Computed values

[r²SCAN] Cu (Fm-3m), ordered alloy with Bi on 1 of 16 Cu sites, neutral Cu15Bi cell of symmetry Im-3m, in tension along [110], other stresses relaxed (remark: not checked against measurements; earlier instabilities weren't tested): ideal tensile strength (ITS, first local maximum in true stress) = 3.54 GPa, ε_eng at peak tensile stress = 6.9 %, ideal tensile strength change (σ_alloy − σ_host)/σ_host = -34.9 %